Formula, Case, Method, Remark, Result
gaseous Mo(C2H4)(CO)4, name: tetracarbonyl(ethylene)molybdenum, ωB97M-V//ωB97X-D3(BJ), -, change in the cation's energy on relaxing from the neutral's geometry -0.33 eV; change in the anion's energy on relaxing from the neutral's geometry -0.42 eV
gaseous GaCl2(OtBu), name: (tert-butoxo)dichlorogallium, ωB97M-V//ωB97X-D3(BJ), -, change in the cation's energy on relaxing from the neutral's geometry -0.79 eV; change in the anion's energy on relaxing from the neutral's geometry -1.44 eV
gaseous GaMe2(SiCl3), name: dimethyl(trichlorosilyl)gallium, ωB97M-V//ωB97X-D3(BJ), -, change in the cation's energy on relaxing from the neutral's geometry -0.87 eV; change in the anion's energy on relaxing from the neutral's geometry -0.59 eV
gaseous GaFI2, name: fluorodiiodogallium, ωB97M-V//ωB97X-D3(BJ), -, change in the cation's energy on relaxing from the neutral's geometry -0.40 eV; change in the anion's energy on relaxing from the neutral's geometry -1.28 eV
gaseous ZrHF3, name: trifluorohydridozirconium, ωB97M-V//ωB97X-D3(BJ), -, change in the cation's energy on relaxing from the neutral's geometry -0.92 eV
gaseous AlMe(OSiH3), name: methyl(siloxo)aluminium, ωB97M-V//ωB97X-D3(BJ), -, change in the cation's energy on relaxing from the neutral's geometry -0.98 eV; change in the anion's energy on relaxing from the neutral's geometry -0.29 eV
gaseous VO(OH)2, name: dihydroxooxovanadium, ωB97M-V//ωB97X-D3(BJ), -, change in the cation's energy on relaxing from the neutral's geometry -0.39 eV; change in the anion's energy on relaxing from the neutral's geometry -0.37 eV
gaseous GaCl(OH), name: chloro(hydroxo)gallium, ωB97M-V//ωB97X-D3(BJ), -, change in the cation's energy on relaxing from the neutral's geometry -1.13 eV; change in the anion's energy on relaxing from the neutral's geometry -0.70 eV
gaseous AsCl2(OtBu), name: (tert-butoxy)dichloroarsine, ωB97M-V//ωB97X-D3(BJ), the ion is at best metastable, change in the cation's energy on relaxing from the neutral's geometry -0.70 eV
gaseous Mn(CO)4, name: tetracarbonylmanganese, ωB97M-V//ωB97X-D3(BJ), a ground state's spin is unsure, change in the cation's energy on relaxing from the neutral's geometry -0.57 eV; change in the anion's energy on relaxing from the neutral's geometry -0.50 eV
gaseous MoBr3, name: molybdenum tribromide, ωB97M-V//ωB97X-D3(BJ), -, change in the cation's energy on relaxing from the neutral's geometry -0.19 eV; change in the anion's energy on relaxing from the neutral's geometry -0.64 eV
gaseous Sn(tBu)(NMe2)2, name: (tert-butyl)bis(dimethylamido)tin, ωB97M-V//ωB97X-D3(BJ), -, change in the cation's energy on relaxing from the neutral's geometry -0.73 eV; change in the anion's energy on relaxing from the neutral's geometry -0.57 eV
gaseous AsCl2(NCO), name: dichloro(isocyanato)arsine, ωB97M-V//ωB97X-D3(BJ), -, change in the cation's energy on relaxing from the neutral's geometry -0.79 eV; change in the anion's energy on relaxing from the neutral's geometry -1.80 eV
gaseous SiOCl(OH), name: chloro(hydroxo)oxosilicon, ωB97M-V//ωB97X-D3(BJ), -, change in the cation's energy on relaxing from the neutral's geometry -0.59 eV; change in the anion's energy on relaxing from the neutral's geometry -1.04 eV
gaseous V(O)H, name: hydridooxovanadium, ωB97M-V//ωB97X-D3(BJ), -, change in the cation's energy on relaxing from the neutral's geometry -0.44 eV; change in the anion's energy on relaxing from the neutral's geometry -0.09 eV
gaseous B(SiMe3)Cl2, name: dichloro(trimethylsilyl)borane, ωB97M-V//ωB97X-D3(BJ), -, change in the cation's energy on relaxing from the neutral's geometry -0.86 eV; change in the anion's energy on relaxing from the neutral's geometry -0.36 eV
gaseous CF3CN, name: trifluoroacetonitrile, ωB97M-V//ωB97X-D3(BJ), -, change in the cation's energy on relaxing from the neutral's geometry -0.42 eV
gaseous ZnMe2(PMe3), name: dimethyl(trimethylphosphine)zinc, ωB97M-V//ωB97X-D3(BJ), -, change in the cation's energy on relaxing from the neutral's geometry -1.00 eV
gaseous PI, name: phosphorus monoiodide, ωB97M-V//ωB97X-D3(BJ), -, change in the cation's energy on relaxing from the neutral's geometry -0.11 eV; change in the anion's energy on relaxing from the neutral's geometry -0.12 eV
gaseous TiMeCl3, name: trichloro(methyl)titanium, ωB97M-V//ωB97X-D3(BJ), -, change in the cation's energy on relaxing from the neutral's geometry -0.88 eV; change in the anion's energy on relaxing from the neutral's geometry -0.53 eV
gaseous SnBrI3, name: bromotriiodotin, ωB97M-V//ωB97X-D3(BJ), -, change in the cation's energy on relaxing from the neutral's geometry -0.65 eV; change in the anion's energy on relaxing from the neutral's geometry -0.95 eV
gaseous GeHEt, name: ethylhydridogermanium, ωB97M-V//ωB97X-D3(BJ), -, change in the cation's energy on relaxing from the neutral's geometry -0.40 eV; change in the anion's energy on relaxing from the neutral's geometry -0.05 eV
gaseous MgCl(NHMe), name: chloro(methylamido)magnesium, ωB97M-V//ωB97X-D3(BJ), -, change in the cation's energy on relaxing from the neutral's geometry -0.27 eV; change in the anion's energy on relaxing from the neutral's geometry -0.48 eV
gaseous Ti(NMe2)2, name: bis(dimethylamido)titanium, ωB97M-V//ωB97X-D3(BJ), -, change in the cation's energy on relaxing from the neutral's geometry -0.13 eV
gaseous RhCp(C2H4)(CO), name: carbonyl(cyclopentadienyl)(ethylene)rhodium, ωB97M-V//ωB97X-D3(BJ), -, change in the cation's energy on relaxing from the neutral's geometry -0.48 eV
gaseous nBuSH, name: 1-butanethiol, ωB97M-V//ωB97X-D3(BJ), -, change in the cation's energy on relaxing from the neutral's geometry -0.12 eV
gaseous FeCpEt(CO), name: carbonyl(cyclopentadienyl)(ethyl)iron, ωB97M-V//ωB97X-D3(BJ), a ground state's spin is unsure, change in the cation's energy on relaxing from the neutral's geometry -0.22 eV
gaseous InMe2(NEt2), name: (diethylamido)dimethylindium, ωB97M-V//ωB97X-D3(BJ), -, change in the cation's energy on relaxing from the neutral's geometry -0.57 eV
gaseous GaH2(OiPr), name: dihydrido(isopropoxo)gallium, ωB97M-V//ωB97X-D3(BJ), -, change in the cation's energy on relaxing from the neutral's geometry -0.73 eV
gaseous Ni(C2Me2)(CO)2, name: (2-butyne)dicarbonylnickel, ωB97M-V//ωB97X-D3(BJ), -, change in the cation's energy on relaxing from the neutral's geometry -0.61 eV
gaseous CoCp(C2H4)2, name: (cyclopentadienyl)bis(ethylene)cobalt, ωB97M-V//ωB97X-D3(BJ), -, change in the cation's energy on relaxing from the neutral's geometry -0.51 eV
gaseous EtCOMe, name: 2-butanone, ωB97M-V//ωB97X-D3(BJ), -, change in the cation's energy on relaxing from the neutral's geometry -0.11 eV